Computed values

formula  system  theory  remark  result
NH2/NH-terminated β-Si3N4(0001) (6.0 NH2 nm⁻², 6.0 NH nm⁻²)  reaction N-H* + Zr(NMe2)4 → N-Zr(NMe2)3* + HNMe2 (first ligand exchange), cell cross-section 1.50 nm² parallel to the surface  r²SCAN+rVV10  -  d(H–N) at the TS (bond formed) 1.27 Å; d(Zr–N) at the TS (bond formed) 2.46 Å; R(N-H) in the transition-state geometry, bond broken 1.34 Å; R(Zr-N) in the transition-state geometry, bond broken 2.25 Å; lower bound on the TS imaginary frequency 1203 cm^-1
pristine (100) surface of TiN  reaction SiPh(OMe)3 → C9H13O3Si* + H* (by C-H scission, with the H going to the surface's N; SiPh(OMe)3 = trimethoxy(phenyl)silane), cell footprint 1.16 nm²  r²SCAN+rVV10  -  dTS(H–N) of the bond formed in the reaction 1.26 Å; C–H separation at the saddle point for the bond that breaks 1.54 Å; lower limit of the transition-state imaginary frequency 1228 cm^-1
hydroxylated α-cristobalite SiO2(101) with 4.9 single silanols per nm²  reaction Y-O-H* + Hf(NMe2)4 → Y-O-Hf(NMe2)3* + HNMe2 (next cycle's ligand exchange; following O-H* + YCp3 → O-Y(C5H5)2* + CpH and then O-Y(C5H5)2* + H2O → O-Y(C5H5)(OH)* + CpH and then O-Y(C5H5)(OH)* + H2O → O-Y(OH)2* + CpH; the grafted Y is bonded to three O and one OH of the surface), cell cross-section 1.63 nm² parallel to the surface  r²SCAN+rVV10  a surface group had already gained or lost an atom, unlike in the equation; the reference surface relaxed to a lower form; the starting fragment isn't quite the equation's  d(H–N) at the TS (bond formed) 1.43 Å; d(Hf–O) at the TS (bond formed) 2.09 Å; R(O-H) in the transition-state geometry, bond broken 1.12 Å; R(Hf-N) in the transition-state geometry, bond broken 2.25 Å; lower bound on the TS imaginary frequency 687 cm^-1